- reaction Zn(Me-amd)* → Zn* + Me-amd* on Ru(0001), Me-amd: N,N'-dimethylacetamidinate: rev-vdW-DF2 d_TS(Zn-N), breaking bond 2.39 Å, imaginary frequency of the transition state (magnitude, rigid slab) 30 1/cm, net adsorbate charge at the transition state from Bader analysis -0.14 e, ZPE correction to the forward barrier -0.01 eV
- reaction Zn(dmap)* → Zn* + dmap* on Ni(111), dmap: 1-dimethylamino-2-propoxide: rev-vdW-DF2 d_TS(Zn-N), breaking bond 3.04 Å, imaginary frequency of the transition state (magnitude, rigid slab) 67 1/cm, net adsorbate charge at the transition state from Bader analysis -0.28 e, ZPE correction to the forward barrier -0.05 eV